Computed values

NiRuIr2 (space group P4/mmm) by r2SCAN -> average QTAIM atomic volume of Ni 9.8 Å3, average QTAIM atomic volume of Ru 12.4 Å3, average QTAIM atomic volume of Ir 15.2 Å3
tetragonal GaPdLaN (space group P4/nmm) by r2SCAN -> EFG tensor eigenvalue V_zz for La -5.67 ×10²¹ V/m², EFG asymmetry parameter η at the La site 0.00, absolute value of the nuclear quadrupole coupling constant of lanthanum 28.2 MHz, position of the highest-frequency peak in the lanthanum NQR spectrum 6.05 MHz, EFG tensor eigenvalue V_zz for Ga -8.29 ×10²¹ V/m², EFG asymmetry parameter η at the Ga site 0.00
trigonal Li2BaMgP2O8 (space group P-3) by r2SCAN shifted to the HSE06 gap -> long-wavelength refractive index 1.67, high-frequency dielectric constant ε_∞ 2.78, index of refraction at 589 nm 1.68, birefringence in the long-wavelength limit 0.001, birefringence at 589 nm 0.001, Abbe value 78
triclinic DyNaP2S6 (space group P-1) by r2SCAN shifted to the HSE06 gap (remark: 4f levels left out) -> direct absorption onset at α = 1 μm⁻¹ 3.77 eV, calculated absorption onset relative to the band gap 0.20 eV, direct absorption onset at α = 10 μm⁻¹ 4.21 eV, α_direct at λ = 589 nm 0.00 per μm, theoretical maximum power conversion efficiency of a 0.5 μm thick solar cell from direct absorption 0.4 %
orthorhombic Ni4Mg4La3 (space group Immm) by r2SCAN -> plasma frequency 2.96 eV, v_F,rms 3.51 ×10⁵ m/s, resistivity–mean free path product (ρλ) 21.3 ×10⁻¹⁶ Ω m², ω_p,min 2.64 eV, plasma frequency along the direction where it is highest 3.48 eV, ρ × λ (best axis) 17.2 ×10⁻¹⁶ Ω m²
Ba2Nb6O15(TeO3)2 (space group C2/m) by r2SCAN shifted to the HSE06 gap -> index of refraction at 589 nm for light polarized perpendicular to the ab-plane 2.14, n_a(589 nm) 2.22, refractive index n along [010] at λ = 589 nm 2.25
tetragonal AlPt6Ti (space group P4/mmm) by r2SCAN -> bulk elastic modulus 252 GPa
rhombohedral SnAs3 (space group R-3m) by r2SCAN -> ε_1 at 633 nm 11, imaginary part of the relative permittivity at 633 nm 18
rhombohedral NpAg3Br8 (space group R-3m) by r2SCAN+rVV10 -> Ag local moment -0.12 Bohr magnetons, Np local moment 2.97 Bohr magnetons
BaCo2(PO4)2 (space group P-3) by r2SCAN+U -> O 2p electron count per atom (filled states) 5.2, occupied O 2p band centre relative to the VBM -3.40 eV
MgGa6Al (space group P4/mmm) by r2SCAN -> enthalpy of formation 0.0 eV/atom
monoclinic In2NiLi3O6 (space group C2/m) by r2SCAN+U -> electron effective mass along [010] 3.2 m0, m_e* at 18° from c 3.2 m0, m_e* at 18° from the (100) plane normal 6.6 m0
La2Ir2Al (space group C2/c) by r2SCAN -> elastic tensor component C11 142 GPa, elastic tensor component C12 87.0 GPa, elastic tensor component C13 84.7 GPa, elastic tensor component C22 133 GPa, elastic tensor component C23 90.8 GPa, elastic tensor component C33 146 GPa
rhombohedral Sr3LiSbO6 (space group R-3c) by GW (G0W0 from r2SCAN) -> calculated band gap E_g 5.9 eV
triclinic C22H28Br2N4O2PtS2 (space group P-1) by r2SCAN+rVV10 -> EFG tensor eigenvalue V_zz for O -15.3 ×10²¹ V/m², EFG asymmetry parameter η at the O site 0.11, absolute value of the nuclear quadrupole coupling constant of oxygen 9.47 MHz, position of the highest-frequency peak in the oxygen NQR spectrum 2.83 MHz, EFG tensor eigenvalue V_zz for S 18.6 ×10²¹ V/m², EFG asymmetry parameter η at the S site 0.29
orthorhombic Fe2GdAsN (space group Cmcm) by r2SCAN -> enthalpy of formation -0.8 eV/atom
hexagonal SnRhSc (space group P-62m) by r2SCAN -> bulk elastic modulus 126 GPa
orthorhombic AlTi6C4 (space group Cmcm) by r2SCAN -> unscreened Drude plasma energy 3.11 eV, unscreened plasma energy (minimum over polarisation directions) 2.44 eV, lowest bulk plasmon energy 20.88 eV, total solar absorptance of an opaque surface 49 %, visible light transmittance of a 10 nm film 25 %, bandwidth of hyperbolic dispersion 0.00 eV
tetragonal RuCrCaP2 (space group I-4m2) by r2SCAN (remark: metallic, and in good metals electrons carry most of the heat) -> bulk/shear modulus ratio 1.26, speed of longitudinal sound waves 6.15 km s⁻¹, transverse speed of sound 3.82 km s⁻¹, average elastic wave velocity v_m 4.21 km s⁻¹, Debye characteristic temperature 498 K, lower limit of lattice thermal conductivity 1.2 W m⁻¹ K⁻¹
Cu3Zn2Al (space group Cmmm) by r2SCAN -> reflectance (λ = 450 nm) 59 %, reflectance (λ = 550 nm) 51 %, reflectance (λ = 633 nm) 43 %, reflectance (λ = 650 nm) 41 %
orthorhombic CaSr2Te3 (space group Immm) by HSE06 -> calculated lowest direct bandgap 3.04 eV, calculated E_gap with SO coupling 2.08 eV, calculated lowest direct bandgap including spin-orbit interaction 2.82 eV
scheelite-type KTcO4 (space group I41/a) by r2SCAN -> electron effective mass for density of states calculations 3.3 m0, effective density of states in the conduction band at 300 K 1.5e+20 cm⁻³, energy separation to the next conduction band 0.05 eV, hole mass 7.7 m0, m_h* (DOS) 16 m0, effective density of states in the valence band at 300 K 1.6e+21 cm⁻³
rhombohedral Th4P3S (space group R-3m) by r2SCAN -> ε_1 at 633 nm -2.3, imaginary part of the relative permittivity at 633 nm 3.7
orthorhombic CuYSrSi3 (space group Fmmm) by r2SCAN -> EFG tensor eigenvalue V_zz for Sr 0.50 ×10²¹ V/m², EFG asymmetry parameter η at the Sr site 0.05, absolute value of the nuclear quadrupole coupling constant of strontium 3.65 MHz, position of the highest-frequency peak in the strontium NQR spectrum 0.609 MHz, EFG tensor eigenvalue V_zz for Y -2.03 ×10²¹ V/m², EFG asymmetry parameter η at the Y site 0.01
orthorhombic CoLiCs2O4 (space group Fddd) by r2SCAN+U -> hull distance 85 meV/atom, calculated density 4.18 g/cm^3
monoclinic InAu6Hf2 (space group C2/m) by r2SCAN -> average partial charge on hafnium by Bader partitioning 1.89 e, average partial charge on gold by Bader partitioning -0.77 e, average partial charge on indium by Bader partitioning 0.83 e
monoclinic V2Se9 (space group C2/c) by r2SCAN+rVV10 shifted to the HSE06 gap -> calculated absorption onset relative to the band gap 0.18 eV, direct absorption onset at α = 10 μm⁻¹ 2.25 eV, α_direct at λ = 589 nm 4.0 per μm, theoretical maximum power conversion efficiency of a 0.5 μm thick solar cell from direct absorption 23.4 %
triclinic C16H19BrN2O (space group P-1) by r2SCAN+rVV10 -> energy separation between the two highest valence bands 0.00 eV
CsBiCuF6 (space group P1) by r2SCAN+U -> Cu 3d electron count per atom (filled states) 9.1, occupied Cu 3d band centre relative to the VBM -2.56 eV, F 2p electron count per atom (filled states) 5.7, occupied F 2p band centre relative to the VBM -2.47 eV
monoclinic Sc3SbPO (space group P2_1/m) by r2SCAN -> mean atomic volume 21 Å^3/atom
orthorhombic Pd3Sb (space group Pmmn) by r2SCAN (remark: elastically unstable) -> calculated density 11.3 g/cm^3
orthorhombic K2SnCl4·H2O (space group Pnma) by r2SCAN -> average QTAIM atomic volume of K 21.4 Å3, average QTAIM atomic volume of Sn 24.8 Å3, average QTAIM atomic volume of O 20.1 Å3, average QTAIM atomic volume of H 2.5 Å3, average QTAIM atomic volume of Cl 33.8 Å3